First-principles data

Crystal; Symmetry; Method; Result
OsMgYb₂O₆; R3̄, No. 148; r²SCAN; "n(Yb 5d) per atom summed over filled states 1.0; band center ε_5d − E_VBM of occupied Yb states -5.08 eV; n(Yb 4f) per atom summed over filled states 13.4; band center ε_4f − E_VBM of occupied Yb states -1.15 eV; n(Os 5d) per atom summed over filled states 5.3; band center ε_5d − E_VBM of occupied Os states -5.04 eV"
C₁₁H₈N₂S; P2₁, No. 4; r2SCAN+rVV10; "n(C 2p) per atom summed over filled states 2.8; band center ε_2p − E_VBM of occupied C states -4.99 eV; n(H 1s) per atom summed over filled states 0.7; band center ε_1s − E_VBM of occupied H states -6.33 eV; n(N 2p) per atom summed over filled states 3.2; band center ε_2p − E_VBM of occupied N states -5.23 eV"
MnCr2Se2S2; F-43m; r²SCAN; "n(S 3p) per atom summed over filled states 4.8; band center ε_3p − E_VBM of occupied S states -3.09 eV"
Eu₂SiO₇C; P1̄, No. 2; r²SCAN; "n(C 2p) per atom summed over filled states 1.4; band center ε_2p − E_VBM of occupied C states -6.23 eV; n(O 2p) per atom summed over filled states 4.9; band center ε_2p − E_VBM of occupied O states -2.77 eV"
CuRh₂B; Cmcm, No. 63; r²SCAN; "n(Rh 4d) per atom summed over filled states 8.2; Rh 4d-band center vs. EF (occupied states) -2.96 eV; n(Cu 3d) per atom summed over filled states 9.7; Cu 3d-band center vs. EF (occupied states) -2.46 eV; n(B 2p) per atom summed over filled states 2.3; B 2p-band center vs. EF (occupied states) -4.64 eV"
Sn₄Cu₄Ce₃; Immm, No. 71; r²SCAN; "n(Sn 5s) per atom summed over filled states 1.4; Sn 5s-band center vs. EF (occupied states) -7.49 eV; n(Sn 5p) per atom summed over filled states 3.1; Sn 5p-band center vs. EF (occupied states) -2.30 eV"
Ba₄GeBi; C2/c, No. 15; r²SCAN; "n(Bi 6s) per atom summed over filled states 1.9; Bi 6s-band center vs. EF (occupied states) -10.60 eV; n(Bi 6p) per atom summed over filled states 4.9; Bi 6p-band center vs. EF (occupied states) -2.15 eV"
Bi₃La₆Sb₂Te; C2/m, No. 12; r2SCAN+rVV10; "n(La 5d) per atom summed over filled states 2.0; n(La 4f) per atom summed over filled states 0.2; La 4f-band center vs. EF (occupied states) -1.74 eV; n(Bi 6s) per atom summed over filled states 1.6; Bi 6s-band center vs. EF (occupied states) -10.65 eV; n(Bi 6p) per atom summed over filled states 3.7"
Pa₆MnCl₁₅; Fmm2, No. 42; r2SCAN+U+rVV10; "n(Cl 3p) per atom summed over filled states 5.2; band center ε_3p − E_VBM of occupied Cl states -5.17 eV"
Fe₂CoRbBr₈; P1, No. 1; r2SCAN+U+rVV10; "n(Rb 4p) per atom summed over filled states 6.0; band center ε_4p − E_VBM of occupied Rb states -9.98 eV; n(Co 3d) per atom summed over filled states 7.3; band center ε_3d − E_VBM of occupied Co states -4.03 eV; n(Fe 3d) per atom summed over filled states 6.1; band center ε_3d − E_VBM of occupied Fe states -4.96 eV"
FeNbTe2; P21/c; r2SCAN+rVV10; "n(Fe 3d) per atom summed over filled states 6.8; Fe 3d-band center vs. EF (occupied states) -2.73 eV; n(Nb 4d) per atom summed over filled states 4.4; Nb 4d-band center vs. EF (occupied states) -2.54 eV; n(Te 5s) per atom summed over filled states 1.8; Te 5s-band center vs. EF (occupied states) -11.78 eV"
C₅H₃NO₅; C2/c, No. 15; r2SCAN+rVV10; "n(C 2p) per atom summed over filled states 2.4; band center ε_2p − E_VBM of occupied C states -4.86 eV; n(H 1s) per atom summed over filled states 0.6; band center ε_1s − E_VBM of occupied H states -6.55 eV; n(O 2p) per atom summed over filled states 4.4; band center ε_2p − E_VBM of occupied O states -3.90 eV"